formula	case	method	remark	result
the aqueous cleavage of the Ge-F bond of Ge(OH)3-F by HF with H3O⁺	3 further explicit waters, etchant at 1 mol/L, its parts already together, associative path	LC-ωPBE-D3(BJ)/SMD//B3LYP-D4	this method missed its lab check	Gibbs free energy of association of the separated reactants into the reactant complex at 25 °C 26.5 kJ/mol; first transition-state free energy with respect to infinitely separated reactants (germanium–fluorine bond formation and hydrogen transfer, 25 °C) 41.1 kJ/mol; ΔG(INT) vs. separated reactants (adduct, 25 °C) 15.9 kJ/mol; ΔG‡ of the second TS (Ge–F scission with H transfer, 25 °C) measured from the separated reactants 37.8 kJ/mol; free energy of the product complex with respect to the isolated reactants at 25 °C 27.9 kJ/mol
the aqueous cleavage of the Sc-O bond of Sc(OH)2(H2O)-OSi(OH)3 (a cluster model of a silicate of Sc) by water	3 further explicit waters, in pure water, hydrolysis	r2SCAN-D4/SMD//B3LYP-D4	this method missed its lab check; includes the metal's uptake of water; the metal may hold too few waters; forms with a further bridge, which can be much lower, were left out	Gibbs free energy of association of the separated reactants into the reactant complex at 25 °C -54.8 kJ/mol; free energy barrier to Sc–O bond breaking measured from the isolated reactants at 25 °C -7.5 kJ/mol; free energy of the product complex with respect to the isolated reactants at 25 °C -37.4 kJ/mol